Calculated properties

[r2SCAN] F-43m ZnSe containing 3.4×10²⁰ cm⁻³ of I_Se defects (1.56% of Se sites), neutral dopants arranged periodically, fixed undoped r2SCAN cell, without spin-orbit interaction (remark: the same calculation in HSE06 missed its lab check): calculated change in the band gap on doping (between the host-like band edges) = 0.005 eV
[DD-PBE0 on HSE06 geometries] alpha-alumina (R3̄c), substitutional Pt on the Al site, charge +2, spin 1/2, about C1 symmetry, nucleus: O with 3 Al at 1.87 to 2.02 Å and 1 Pt at 1.96 Å, 1.96 Å from the atom with the most spin, mean of 2 alike: isotropic ¹⁷O hyperfine coupling a = -3.93 MHz, axial ¹⁷O hyperfine coupling b (A∥ = a + 2b) = -6.18 MHz, quadrupole coupling eQVzz/h of ¹⁷O = -7.31 MHz, net spin on the atom (in its Voronoi cell) = 0.029 electrons
[rev-vdW-DF2] bare Ru(0001), band of the umbrella of CH3 bonded to C (2 modes per cell) at the reacting site after the step ZnEt2 → ZnEt* + Et*, 1.0 nm² cell (remark: such values missed their lab check in r2SCAN+rVV10; the product may have lower forms): harmonic wavenumber (intensity-weighted mean) = 1357 cm-1
[HSE06] monoclinic HfO2 (P21/c), Sr on Hf's site next to W on Hf's site, charge +1, spin 1/2, about C1 symmetry, nucleus: Sr with 7 O at 2.33 to 2.47 Å, part of the defect, 2.37 Å from the atom with the most spin (remark: this charge is never the stable one; the isotropic part lacks core polarization): principal ⁸⁷Sr hyperfine value (smallest in size) = -11.0 MHz, principal ⁸⁷Sr hyperfine value (middle in size) = -11.1 MHz, principal ⁸⁷Sr hyperfine value (largest in size) = -26.6 MHz
[rev-vdW-DF2] CO* on Si/Ti-terminated Ti₅Si₃(0001) (remark: the program warned about an electronic state): zero-point energy change on adsorption = 0.06 eV, net Bader charge on the adsorbate = -1.37 e, work function change on adsorption (one adsorbate per 1.44 nm²) = 0.15 eV, highest harmonic wavenumber of the adsorbate = 1323 cm-1
[ωB97M-V/C-PCM//B3LYP-D4] the aqueous cleavage of the Mo-O bond of MoO2(OH)-OMoO2OH (a cluster model of MoO3) by HF, 6 further explicit waters, etchant at 1 mol/L, a path on which the metal first binds the new group (remark: this method missed its lab check; the metal has fewer neighbors than in many solids, so may react far more easily than its film; the metal may hold too few waters; ωB97M-V's barriers on metals are below measured ones; forms with a further bridge, which can be much lower, were left out): Gibbs energy barrier at 25 °C (largest rise from the reactants or any minimum reached first) = 62.8 kJ/mol, log10 of the Eyring rate per bond in s⁻¹ (25 °C, 1 mol/L of etchant) = 1.8
[r2SCAN] cubic cadmium telluride, missing Cd atom, net magnetization 0 μB (q = 0), 1 μB (q = -1) (remark: the spin is unsure; one charge is never the lowest (negative U); one vibration describes it poorly; such barriers missed their lab check, and real ones can be far lower): classical capture barrier from the configuration-coordinate curves (electron capture at charge 0) = 0.09 eV
[RPBE//rev-vdW-DF2] elementary step SiH₃CH₃* → CH₃* + SiH₃* over the Si termination of TaSi₂(101̄2) covered by an additional 11.8 Si atoms per nm², lateral cell area: 1.53 nm²: reverse activation barrier from the separately adsorbed products = 2.80 eV, energy of the transition state relative to the gas-phase reactant = 1.76 eV
[r²SCAN on HSE06 geometries] 3C-silicon carbide (F4̄3m), substitutional Ni on the Si site, 3C polytype, charge +1, spin 1/2, about C3v symmetry, nucleus: C with 3 Si at 1.89 to 1.91 Å and 1 Ni at 1.93 Å, 1.93 Å from the atom with the most spin, mean of 3 alike: net spin on the atom (in its Voronoi cell) = 0.028 electrons
[r2SCAN] amorphous phase of In-Ga-Zn-O with 3:1:1 cation stoichiometry, In atom (bonded to 5 O at 2.08 to 2.20 Å), pristine, quenched model 6 (remark: such values missed their lab check, which had only other elements; a learned potential made the glass): quadrupole coupling C_Q of ¹¹⁵In = 163 MHz, field-gradient asymmetry η = 0.60
[harmonic transition-state theory on RPBE//rev-vdW-DF2] SiCl₄* → SiCl₃* + Cl* on Si-terminated IrSi(011) (b < a < c) with 19.1 Ir nm⁻² preadsorbed, lateral cell area: 1.57 nm² (remark: may be too fast, as any rise to the separated fragments isn't counted): log10 of the reaction probability per collision from the gas (300 °C) = -11.3
[r2SCAN] additional O atom in a-Ni₆₀Nb₄₀, in one cell, at the highest saddle of the easiest endless path, with nearby atoms Nb 1.96, Ni 1.97, Nb 2.01, Ni 2.09, Nb 2.19 Å away (remark: a learned potential made the glass): Bader charge of O = -1.25 e, rough partial volume of O = 8.7 Å³, largest displacement of a host atom (one of Nb) = 0.40 Å
[HISS] diamond-cubic germanium, P on a lattice site complexed with Sb on a lattice site, net magnetization 1 μB (q = +1), 0 μB (q = 0) (remark: one charge is never the lowest (negative U); it has rearranged away from the named sites; the pair isn't bound at some charges; one vibration describes it poorly; such values missed their lab check): Huang Rhys factor (charge +1, from the geometry of charge 0) = 41, effective phonon energy (charge +1, along the +1/0 configuration coordinate) = 19 meV, effective phonon energy (charge 0, along the +1/0 configuration coordinate) = 19 meV
[G0W0@ωB97X-D3(BJ)//ωB97X-D3(BJ)] gaseous TaOCl2, name: dichlorooxotantalum (remark: not checked against measurements): binding energy of occupied level 1 (counted from the highest, with levels of like energy grouped) = 9.2 eV, binding energy of occupied level 2 (counted from the highest, with levels of like energy grouped) = 12.1 eV, binding energy of occupied level 3 (counted from the highest, with levels of like energy grouped) = 12.4 eV, binding energy of occupied level 4 (counted from the highest, with levels of like energy grouped) = 12.7 eV, binding energy of occupied level 5 (counted from the highest, with levels of like energy grouped) = 13.0 eV, binding energy of occupied level 6 (counted from the highest, with levels of like energy grouped) = 13.1 eV
[HISS] an O vacancy with added 2 H near the interface of amorphous Al2O3 on amorphous SiO2, 2.6 Å into the amorphous Al2O3 from interface 1 (remark: one site in one model; the passivant doesn't stay bonded at the defect; includes a wider rearrangement of the stack; the same calculation in HSE06 missed its lab check): transition level above valence band of amorphous Al2O3 (+2/0) = 3.81 eV
[r2SCAN] molybdenum phosphide (MoP) (P6̄m2), unsupported 3.02-nm-thick nanosheet with (0001) faces, made, 19 atomic layers thick, Mo-terminated top and bottom, top side covered with 5.5 ordered F adatoms per nm², current in the [112̄0] direction at 300 K (remark: not checked against measurements): ballistic conductance per width (Fermi level shifted by -0.2 eV) = 20.1 G₀/nm, ballistic conductance per width (Fermi level shifted by -0.1 eV) = 21.1 G₀/nm, ballistic conductance per width (Fermi level shifted by +0.1 eV) = 19.7 G₀/nm, ballistic conductance per width (Fermi level shifted by +0.2 eV) = 20.0 G₀/nm